* Sb5BP6 (C2/m, #12), using the In5BP6 cell parameters: AM05 mean density of states in a window of roughly ±0.4 eV centred on E_F 0.395 states/eV per atom
* NbWSe5 (P21/m), +2.4% biaxial strain in the (100) plane, other dimensions held: TM mean density of states in a window of roughly ±0.4 eV centred on E_F 0.203 states/eV per atom
* Co6NiTa2Sn2 (P3m1): GGA-PBEsol mean density of states in a window of roughly ±0.4 eV centred on E_F 1.105 states/eV per atom
* AgTiSnS4 (Imma, #74), uniaxial strain ∥ [001]: +2%: HSE06 mean density of states in a window of roughly ±0.4 eV centred on E_F 0.224 states/eV per atom
* AgCu2GaS4 (Pmn21, #31), uniaxial strain ∥ [001]: -3%: r2SCAN-L mean density of states in a window of roughly ±0.4 eV centred on E_F 0.710 states/eV per atom
* TaMoRh2 (P4/mmm, #123), under an applied pressure of 7.5 GPa: r²SCAN mean density of states in a window of roughly ±0.4 eV centred on E_F 0.655 states/eV per atom
* Ti3Ru2Cu (I4/mmm), I4/mmm order with 67% unlike pairs: WC mean density of states in a window of roughly ±0.4 eV centred on E_F 0.713 states/eV per atom
* Ta4ReTe10 (Cm, #8), (001) biaxial strain, ε = -2%: LDA mean density of states in a window of roughly ±0.4 eV centred on E_F 0.528 states/eV per atom
* TaWN2 (P-3m1), on the lattice of TaNbN2: r²SCAN mean density of states in a window of roughly ±0.4 eV centred on E_F 0.369 states/eV per atom
* Ca8Ni3Pb (Pm, #6), using the Ca8CuNi3 cell parameters: GGA-PBEsol mean density of states in a window of roughly ±0.4 eV centred on E_F 0.874 states/eV per atom
* Nb5Ir7 (Pmm2, #25), under an applied pressure of 8 GPa: GGA-PBEsol (remark: doubtful: the average over energy may be far from the value at the Fermi level itself, and can even change the other way) mean density of states in a window of roughly ±0.4 eV centred on E_F 0.785 states/eV per atom
* PuRu2Si2 (Fmmm, #69): optB86b-vdW (remark: not the ground state) mean density of states in a window of roughly ±0.4 eV centred on E_F 1.674 states/eV per atom, maximum atom-resolved spin moment 4.870 μ_B
* Pd2P (Cmc21, #36): HSE06 mean density of states in a window of roughly ±0.4 eV centred on E_F 0.236 states/eV per atom
* Fe4CoNi15 (P4/mmm), -2% uniaxial strain along [110]: GGA-PBEsol mean density of states in a window of roughly ±0.4 eV centred on E_F 0.989 states/eV per atom, spin polarisation near the Fermi level -63.57 %, maximum atom-resolved spin moment 2.854 μ_B, energy relative to the unstrained structure 4.072 meV/atom, tension-positive uniaxial stress -6.690 GPa
* HfZr2Ni4Ge2Si2 (Immm, #71): HSE06 mean density of states in a window of roughly ±0.4 eV centred on E_F 0.276 states/eV per atom
* NpAlGa (P63/mmc, #194): LDA mean density of states in a window of roughly ±0.4 eV centred on E_F 1.700 states/eV per atom, spin polarisation near the Fermi level 24.63 %, maximum atom-resolved spin moment 2.771 μ_B, configurational energy relative to the ordered P6/mmm structure containing 20% unlike pairs 14.29 meV/atom
* Hf2TaCo9 (R-3m, #166): r²SCAN mean density of states in a window of roughly ±0.4 eV centred on E_F 1.312 states/eV per atom
* HgGaC4N4S4 (I-4, #82): vdW-DF-C09 mean density of states in a window of roughly ±0.4 eV centred on E_F 0.196 states/eV per atom
* CrPt5 (Pm, #6): BEEF-vdW mean density of states in a window of roughly ±0.4 eV centred on E_F 1.246 states/eV per atom, maximum atom-resolved spin moment 2.625 μ_B
* MnZn6 (Cmmm, #65): GGA-PBEsol mean density of states in a window of roughly ±0.4 eV centred on E_F 0.486 states/eV per atom, spin polarisation near the Fermi level -33.08 %, maximum atom-resolved spin moment 2.751 μ_B
* Ni6CuAgAl4 (I4/mmm, #139): LDA (VWN) mean density of states in a window of roughly ±0.4 eV centred on E_F 0.478 states/eV per atom
* Y5Ti3N8 (R-3m, #166): LDA mean density of states in a window of roughly ±0.4 eV centred on E_F 0.285 states/eV per atom
* TaPb2 (Fddd, #70), [010] axis strained by +3%, remaining dimensions unchanged: vdW-DF2 mean density of states in a window of roughly ±0.4 eV centred on E_F 0.587 states/eV per atom
* FeTi2S4 (Fd-3m, #227): optB88-vdW mean density of states in a window of roughly ±0.4 eV centred on E_F 0.949 states/eV per atom, maximum atom-resolved spin moment 2.766 μ_B
* Sc3GeN2 (P63/mmc, #194): r²SCAN mean density of states in a window of roughly ±0.4 eV centred on E_F 0.198 states/eV per atom
* CsCrS2 (Immm, #71), nonmagnetic calculation: GGA-PBEsol mean density of states in a window of roughly ±0.4 eV centred on E_F 0.837 states/eV per atom, energy referenced to the state obtained from a ferromagnetic (FM) initial guess 10.66 meV per Cr atom
* BaCaCuZn4Ge3 (P-4m2, #115): r²SCAN mean density of states in a window of roughly ±0.4 eV centred on E_F 0.308 states/eV per atom
* WMnFeGa (F-43m, #216): LDA mean density of states in a window of roughly ±0.4 eV centred on E_F 0.478 states/eV per atom
* Pd8Ga2Bi (C2/m, #12): HSE06 mean density of states in a window of roughly ±0.4 eV centred on E_F 0.318 states/eV per atom
* Ca3Mn2N4 (C2/m, #12), FM state: vdW-DF-cx mean density of states in a window of roughly ±0.4 eV centred on E_F 0.527 states/eV per atom, spin polarisation near the Fermi level 1.09 %, maximum atom-resolved spin moment 0.458 μ_B
* Pt2Al (Pnma, #62): r2SCAN+rVV10 mean density of states in a window of roughly ±0.4 eV centred on E_F 0.349 states/eV per atom
* Fe2Pd7 (Fmmm, #69), AFM, alternating (100) planes: r²SCAN mean density of states in a window of roughly ±0.4 eV centred on E_F 0.763 states/eV per atom, maximum atom-resolved spin moment 3.495 μ_B